Simulation summary

Compound & Space group & Case & Functional & Largest atomic shift in the host crystal [angstrom] \\
\hline
AuInNi$_2$Sb & P3m1 & neutral interstitial nickel ($\mathrm{Ni_{i}}$), 45-atom cell & DFT-r2SCAN & 0.124 \\
Sr2Pt2GaAl & C2/c & neutral Al interstitial, 24-atom cell & DFT-PBEsol & 0.546 \\
In$_4$Mg$_4$Sn & I4/mmm & neutral interstitial magnesium ($\mathrm{Mg_{i}}$), 27-atom cell & DFT-r2SCAN & 0.705 \\
Al$_4$As$_4$B$_3$P$_3$ & R3m & neutral vacancy on the arsenic sublattice ($\mathrm{V_{As}}$) (site 3 of 4), 56-atom cell & DFT-r2SCAN & 0.294 \\
Cd$_2$MgTe$_3$ & P3m1 & neutral interstitial lithium ($\mathrm{Li_{i}}$), 36-atom cell & DFT-r2SCAN & 0.128 \\
AcN$_4$VZn$_2$ & I$\bar{4}$2m & neutral vacancy on the nitrogen sublattice ($\mathrm{v_{N}}$), 32-atom cell & DFT-r2SCAN & 0.107 \\
HgS$_2$Zn & Pm & neutral interstitial sulfur ($\mathrm{S_{i}}$), 24-atom cell & DFT-r2SCAN & 1.188 \\
NiPd$_2$Sc$_3$ & P4/mmm & neutral interstitial oxygen ($\mathrm{O_{i}}$), 24-atom cell & DFT-r2SCAN & 0.395 \\
AlAs$_2$In$_3$N$_2$ & Pm & neutral arsenic on the indium site ($\mathrm{As_{In}}$) (site 2 of 6), 32-atom cell & DFT-r2SCAN & 0.465 \\
H$_4$Na$_2$Pd & I4/mmm & neutral interstitial oxygen ($\mathrm{O_{i}}$), 28-atom cell & DFT-r2SCAN & 1.139 \\
Ag$_3$Bi$_4$MgSr$_2$ & P$\bar{4}$m2 & neutral interstitial magnesium ($\mathrm{Mg_{i}}$), 30-atom cell & DFT-r2SCAN & 0.688 \\
Mg2Rh5NiB2 & P4/mbm & neutral H interstitial, 40-atom cell & DFT-r2SCAN & 0.217 \\